First-principles data

HSE06 + a hydrogenic model with r²SCAN's band mass gives interstitial Ag in ZnInGaO4 (space group R3m) (remark: a lower state may be missing; less sure for a partly filled d or f shell; the host's gap may be too narrow; this method missed its lab check) a (+/0) charge transition level above the VBM of 3.01 eV and a (+/0) charge transition level below the CBM of 0.03 eV.

r2SCAN predicts that an O atom (bonded to 4 In; 2.59 Å from the defect) at an O vacancy (charge 0; the missing O was bonded to 2 In and 2 Zn; nearest metals In at 2.1 Å, Zn at 2.1 Å, Zn at 2.6 Å, In at 3.2 Å and In at 3.5 Å) in a-InGaZnO (In:Ga:Zn = 4:2:3) (remark: such values missed their lab check; a learned potential made the glass; it may ionize in a larger cell; includes a lasting rearrangement of the glass) has a ¹⁷O quadrupolar coupling constant C_Q of -3.52 MHz and an EFG tensor asymmetry of 0.18.

rev-vdW-DF2//r²SCAN+rVV10 gives GaEt3 adsorbed on Si(100)-(2×1), with one Cl on each dimer atom (coverage 0.85 per nm², intact) (remark: not checked against measurements; at best metastable, as a reacted form is lower in r2SCAN+rVV10) an adsorption energy E_ads (negative = exothermic) of -0.49 eV.

HSE06 on r²SCAN geometries gives a Zn atom (bonded to 4 O; 2.41 Å from the defect) at interstitial H (charge -1; as H on metal; nearest metals Zn at 1.6 Å, Zn at 1.7 Å, Zn at 2.4 Å, Zn at 2.6 Å and Zn at 3.1 Å) in amorphous In-Zn oxide (In:Zn = 1:5) (remark: such values missed their lab check; a learned potential made the glass; usually not the lowest form at this charge) a C_Q (e²qQ/h) of ⁶⁷Zn of 33.1 MHz.

ωB97M-V//ωB97X-D3(BJ) predicts that the reaction S(O)H2(g) + e⁻ → H2S(g) + O⁻(g) (remark: not checked against measurements) has a thermochemical reaction threshold ΔE(0 K) of 1.27 eV.

HSE06 ΔSCF on r²SCAN+rVV10 geometries predicts that a Cl atom (bonded to Zr, and to Hf of the surface; one of 2 alike) of intact adsorbed ZrCl4 on bare monoclinic HfO2(-111) (coverage 0.76 per nm²) (remark: not checked against measurements; partly dissociated, with a bond stretched by over 18%) has an E_B(Cl 2p3/2) − E_B(Cl 2p3/2, Cl bonded to Zr in ZrCl4 gas) of -2.23 eV.

r²SCAN+rVV10 gives lone In atom on a substrate-free pristine GaS single layer (at the transition state for crossing the sheet) a deformation energy of the sheet of 3.89 eV.

r²SCAN+rVV10 gives single strontium adatom on suspended monolayer WS2 (1H polytype) without defects (remark: not checked against measurements; assumes that the spin changes freely) a permeation barrier across the sheet, referenced to the landing site of 8.24 eV.